First-principles data

ωB97M-V//ωB97X-D3(BJ) run on gas-phase dissociative electron attachment e⁻ + MoOCl(NMe2) → MoOCl⁻ + NMe2 (remark: not checked against measurements; a ground state's spin is unsure) finished: thermochemical onset at 0 K = 1.78 eV
CCSD(T)//ωB97X-D3(BJ) run on gas-phase EI fragmentation In(OSiH3) + e⁻ → [SiH3O]⁺ (rearrangement ion) + In + 2e⁻ (remark: not checked against measurements) finished: thermochemical onset at 0 K = 10.66 eV
r2SCAN-D4//ωB97X-D3(BJ) run on gas-phase dissociative ionization e⁻ + RhCp(thf) → RhCp⁺ + THF + 2 e⁻, thf: tetrahydrofuran (remark: not checked against measurements) finished: thermochemical onset at 0 K = 7.38 eV
r2SCAN-D4//ωB97X-D3(BJ) run on gas-phase dissociative electron attachment e⁻ + GaCl(NMe2) → Ga(NMe2) + Cl⁻ (remark: not checked against measurements) finished: thermochemical onset at 0 K = -0.91 eV